Simulation summary

With WC, we obtain for AlCu2Rh [I4/mmm] an electronic DOS in a window of about ±0.2 eV centered on the Fermi energy of 0.494 states/eV per atom and a mean magnitude of the group velocity on the Fermi surface of 5.653 10⁵ m/s.
Calculations on Pd2SrAs2 [I4/mmm] with HSE06 (remark: doubtful: it includes the strain energy of another functional's geometry) yield an E_form of -0.92 eV per atom.
With AM05, we obtain for Sb2ScAlO6 [R3m] an ε∞ (isotropic average) of 4.870, a directionally averaged long-wavelength refractive index of 2.207 and an optical birefringence (extraordinary minus ordinary) of -0.111.
With PBEsol, we obtain for W4MoTa3 [P4/mmm] an E_form of -0.10 eV per atom.